DFT results

Formula; Space group; System; Theory; Result
Ca2RhGeSn; C2/m; -; PBEsol; electronic density of states near the Fermi level (within about 0.4 eV) 0.467 states/eV per atom
Hf₂PSe₂; R3̄m; -; rVV10; bulk modulus B 51 GPa
Nb2IrSi2; P4/mbm; (100) surface, 9.2 Å film; PBEsol; surface energy 2.64 J/m²
Mg2Ag4Ga2OF13; Pm; far pair; LDA; "theoretical max. energy gap near EF 1.204 eV; theoretical ε(lowest unoccupied) − ε(highest occupied) 0.073 eV"